{"compound": "non-crystalline In2O3", "system": "metal atom (of those within 4 Å) whose 1s level changes most at an O vacancy (charge +2)", "method": "r²SCAN ΔSCF", "remark": "not checked against measurements; a learned potential made the glass; without the cell's charged background, about 0.2 eV higher per unit of positive charge; some sites aren't minima in HSE06; some sites include a lasting rearrangement of the glass", "In 3d BE shift vs. the defect-free film's In mean (average of 16 In sites) [eV]": 0.39, "lowest In 3d chemical shift from the mean indium binding energy in the defect-free film (16 sites where the atom is indium) [eV]": -0.17, "In 3d chemical shift with respect to the average In 3d binding energy in the defect-free film, highest of 16 sites where that atom is indium [eV]": 0.81, "In 3d ⟨ΔE_b⟩ over the 3 sites with bonds to 4 O (zero at the mean In binding energy of the film without defects) [eV]": 0.33, "In 3d ⟨ΔE_b⟩ over the 13 sites with bonds to 5 O (zero at the mean In binding energy of the film without defects) [eV]": 0.40}
{"compound": "gas-phase dissociative ionization e⁻ + NbF4(NHMe) → NbF3(NHMe) + F⁺ + 2 e⁻", "method": "PBE0-D3(BJ)//ωB97X-D3(BJ)", "remark": "not checked against measurements", "thermochemical reaction threshold ΔE(0 K) [eV]": 22.67}
{"compound": "the aqueous cleavage of the Sn-O bond of Sn(OH)3-OSn(OH)3 (a cluster model of SnO2) by F⁻", "system": "6 further explicit waters, etchant at 1 mol/L, a path on which the metal first binds the new group", "method": "ωB97M-V/SMD//B3LYP-D4", "remark": "this method missed its lab check; includes the metal's uptake of water; the metal may hold too few waters; forms with a further bridge, which can be much lower, were left out", "Gibbs free energy of the reactant complex relative to the separated reactants at 25 °C [kJ/mol]": -116.8, "G(TS1) − G(separated reactants) for Sn–F bond formation with H transfer at 25 °C [kJ/mol]": -72.3, "ΔG of the first intermediate (bond unbroken, new non-aqua ligand on the metal) vs. separated reactants at 25 °C [kJ/mol]": -143.1, "Gibbs free energy of the second transition state (H transfer) relative to the separated reactants at 25 °C [kJ/mol]": -68.7, "G(INT2) − G(separated reactants) at 25 °C (bond intact, new non-aqua ligand on the metal) [kJ/mol]": -75.5, "Gibbs free energy change from the separated reactants to the product complex at 25 °C [kJ/mol]": -100.5}
{"compound": "polar orthorhombic (Pca21) ZrO2", "system": "(001) film at -3% biaxial strain, lowest unconstrained path found for polarization reversal in 32 formula units", "method": "HSE06 on r²SCAN+rVV10 geometries", "theoretical bandgap (at the transition state) [eV]": 5.37}
{"compound": "amorphous indium gallium oxide with an atomic In:Ga ratio of 1:2", "system": "O atom (bonded to 3 In and 1 Ga at 2.03 to 2.26 Å), defect-free, melt-quenched sample 2", "method": "r²SCAN with semicore states", "remark": "such values missed their lab check; a learned potential made the glass", "nuclear quadrupole coupling constant C_Q of ¹⁷O [MHz]": 2.15}
{"compound": "clean (110) surface of tungsten", "system": "reaction [C2H5O]* + Hf(MeCp)2Me(OMe) → Me* + [C2H5O]Hf(MeCp)2(OMe) (Hf(MeCp)2Me(OMe) = methoxo(methyl)bis(methylcyclopentadienyl)hafnium) at a full inhibitor layer of ethanol (bound by EtOH → C2H5O* + ½ H2; 6.7 per nm²), less one molecule per cell,, supercell area 1.48 nm², p_gas = 10 Pa", "method": "transition-state theory on rev-vdW-DF2//r²SCAN+rVV10", "remark": "not checked against measurements; a higher saddle may lie on the way; an inhibitor lifts off the surface, over an unknown barrier; from a constrained structure, not a true saddle; includes a rearrangement of the surface; the reference layer relaxed to a lower form; the top may be a constrained point on the way into the layer; with estimated vibrations", "log10 of the first-order rate constant for reaction of the adsorbed species, in s⁻¹, at 250 °C": -14.6}
{"compound": "am-HfO2 with 6.7 F per nm² of surface", "system": "ligand transfer F* + SnCl4 → Cl* + SnFCl3, which hands Cl to a top Hf atom (originally bonded to 5 F and 1 O), surface unit cell of 1.19 nm²", "method": "RPBE//r²SCAN+rVV10", "remark": "not checked against measurements; one patch of a glass that a learned potential made; the surface is metastable, as it has a lower form", "reactant adsorption energy before reaction (negative means binding) [eV]": 0.26, "ΔE (separated reactants → separated products) [eV]": 0.60, "reaction energy before product desorption, relative to the separated reactants [eV]": 0.81, "energy to desorb the gaseous product [eV]": -0.21}
{"compound": "gaseous GeCl3(NiPr2)⁻", "system": "doublet, anion of: trichloro(diisopropylamino)germane", "method": "ωB97X-D3(BJ)", "net atomic charge of germanium in the Hirshfeld scheme [e]": 0.29, "min. signed Hirshfeld charge on one Cl atom [e]": -0.36, "max. Hirshfeld charge on one Cl atom [e]": -0.26, "Hirshfeld charge on the diisopropylamido ligand [e]": -0.34, "Hirshfeld atomic spin population of germanium": 0.43, "minimum stockholder (Hirshfeld) spin population at an individual Cl atom": 0.07}
{"compound": "sinoite (disilicon dinitride oxide)", "system": "boron-vacancy pair (BSi–VN), charge -1, spin 1/2, about C1 symmetry, nucleus: B with 1 O at 1.42 Å and 2 N at 1.50 to 1.54 Å, part of the defect and with the most spin", "method": "DD-PBE0 on HSE06 geometries", "remark": "this charge is never the stable one", "isotropic ¹¹B hyperfine coupling constant [MHz]": 73.9, "¹¹B anisotropic hyperfine constant b (A∥ = a + 2b) [MHz]": 15.6, "C_Q(¹¹B) [MHz]": 1.94, "Voronoi spin population of the atom [electrons]": 0.280}
{"compound": "the gas-phase dissociative electron attachment e⁻ + SeO2Br2 → SeO2Br + Br⁻", "method": "B2GP-PLYP-D3(BJ)//ωB97X-D3(BJ)", "remark": "not checked against measurements", "thermochemical reaction threshold ΔE(0 K) [eV]": -1.79}
{"compound": "silicon (100)-(2×1) surface, dimer dangling bonds each saturated by one H", "system": "reaction Si-H* + Si(OEt)4 → Si-Si(OEt)3* + EtOH (ligand exchange on a hydrogen-ended surface), surface cell area 1.18 nm²", "method": "ωB97M-V//r²SCAN+rVV10", "remark": "not checked against measurements; crowded by its periodic images; the saddle covers only part of the step", "transition-state energy relative to the adsorbed state [eV]": 2.13, "saddle-point energy relative to the separated reactants [eV]": 1.45, "barrier for the back reaction of the adsorbed products [eV]": 1.22, "effective energy barrier including the desorption step (largest climb from any state to any later state) [eV]": 2.13}
{"compound": "a 6-atom Bi cluster on graphene", "system": "lowest form found, unreacted with the surface", "method": "r²SCAN+rVV10", "remark": "this method missed its lab check; the program warned about an electronic state", "detachment energy of one atom to an isolated adatom [eV]": 2.34}
{"compound": "ZrO2:Gd (Pca2₁, 6.25% cation-site substitution, 1.56% of O sites vacant for charge balance)", "system": "(001) growth plane, -3% biaxial strain, disorder represented by a single quasi-random Zr30Gd2O63 supercell", "method": "DFT-PBEsol", "remark": "not checked against measurements", "unit-cell edge length a [Å]": 5.104, "unit-cell edge b [Å]": 4.924, "c [Å]": 5.221}
{"compound": "Cu", "space_group": "Fm-3m", "system": "V on Cu's site at the extrinsic stacking fault on (111)", "method": "DFT-r2SCAN", "remark": "this method missed its lab check", "change in fault energy per 1% of sites, estimated for a dilute random solid solution [mJ/m²]": 1.3}
{"compound": "amorphous Al2O3 with 7.2 OH/nm²", "system": "dicarbonyl(cyclopentadienyl)cobalt adsorbed, 1.11 nm² surface unit cell", "method": "transition-state theory on rev-vdW-DF2//r²SCAN+rVV10", "remark": "not checked against measurements; includes a surface proton's move; one patch of a glass that a learned potential made; the slab has a lower form", "Arrhenius activation energy of molecular desorption at 250 °C [eV]": 0.65, "lg(k_des/s⁻¹), molecular desorption, T = 150 °C": 10.3, "lg(k_des/s⁻¹), molecular desorption, T = 250 °C": 11.8, "lg(k_des/s⁻¹), molecular desorption, T = 350 °C": 12.8}
{"compound": "gas-phase reaction Ir(acac)(CO)2 + H2 → IrH(CO)2 + Hacac", "system": "acac: acetylacetonato", "method": "transition-state theory on r²SCAN-D4//PBE0-D3(BJ)", "remark": "not checked against measurements; the saddle lies below the separated products; oxidative addition wasn't searched", "log10 of the pseudo-first-order rate coefficient (s⁻¹) at 200 °C under 100 Pa of the co-reactant": -9.5, "log10 of the pseudo-first-order rate coefficient (s⁻¹) at 300 °C under 100 Pa of the co-reactant": -7.0, "log10 of the pseudo-first-order rate coefficient (s⁻¹) at 400 °C under 100 Pa of the co-reactant": -5.3}